Formula; Symmetry; System; lab value; Functional; Remark; ΔHf [eV atom⁻¹]
half-Heusler BiNiY; -; -; -; DFT-PBEsol; -; -0.73
tetragonal PdK2Br4; P4/mmm; -; formation enthalpy = -938.1 kJ/mol (298 K); DFT-PBEsol; -; -1.29
monoclinic In4Ag3CuS8; Pm; -; -; DFT-PBE; doubtful: it includes the strain energy of another functional's geometry; -0.40
tetragonal Pd2LaAs2; I4/mmm; -; -; DFT-PBE; -; -0.89
orthorhombic LaKSi2O6; Pmn21; -; -; SevenNet-0 (machine-learned potential); -; -2.58
tetragonal ordered Hf0.5Zr0.5N; P4/mmm; -; -; rVV10; doubtful: it includes the strain energy of another functional's geometry; -1.76
PtCdSb3; I4mm; sheet, 1 layer; -; DFT-PBE; doubtful: it includes the strain energy of another functional's geometry; 0.09
ZrTiN2; P-6m2; -; -; DFT-PBE; doubtful: it includes the strain energy of another functional's geometry; -1.61
monoclinic In3GaSc2N6; C2/m; -; -; DFT (LDA); doubtful: it includes the strain energy of another functional's geometry; -0.79
TiAl2; Cmmm; -; -; WC; doubtful: it includes the strain energy of another functional's geometry; -0.44
Ta2NbWMo2; Cmm2; -; -; r²SCAN+D3(BJ); doubtful: it includes the strain energy of another functional's geometry; -0.08
GeSi2N4; P21/m; -; -; DFT-PBEsol; doubtful: it includes the strain energy of another functional's geometry; -0.82
monoclinic Ta3Si3C5; Cm; -; -; revTPSS; doubtful: it includes the strain energy of another functional's geometry; -0.04
orthorhombic WTe2; -; ultrathin sheet, 1 layer thick; -; PBE+D3(BJ); -; 0.04
Co2Si-type Sr2Ge; -; -; -; DFT-PBE; -; -0.53
SnSSe; C2/m; -; -; DFT (LDA); -; -0.40